Simulation summary

Formula  Space group  System  Method  DOS near E_F (about ±0.4 eV) [states/eV per atom]
HfTa2C3  P-3m1  neutral Hf vacancy, 24-atom host supercell  GGA-PBE  0.260
Ag  C2/m  neutral vacancy (site 2 of 2), 27-atom host supercell  SCC-DFTB (tight binding)  0.330
Hf3Nb2C5  R-3m  Sc substitutional on Hf (site 1 of 2), dopant: Sc, 11.1%  optB88-vdW  0.280
Mo5B6  Cmmm  V substituting for Mo (site 1 of 3), 10% V  GGA-PBE  0.411